## In2B4As3Sb3 (P3m1)
PBEsol results
density of states within about 0.4 eV of the Fermi level: 0.133 states/eV per atom
shear modulus (Hill average): 41.63 GPa
Young's modulus (Hill average): 106.6 GPa
elastic constant C11: 140.5 GPa
elastic constant C12: 41.05 GPa
elastic constant C13: 44.41 GPa

## Sc2Ru3Ga (Cmmm)
PBEsol results
phonon-limited resistivity at 300 K: 17.6 μΩ cm

## L10 VPt
PBEsol+DMFT results
largest lasting moment of a d shell in the paramagnet: 0.366 μB
largest instantaneous moment of a d shell: 1.943 μB
mass enhancement of the quasiparticles: 1.398

## CsCdP (P63/mmc)
B3LYP results
calculated band gap: 1.23 eV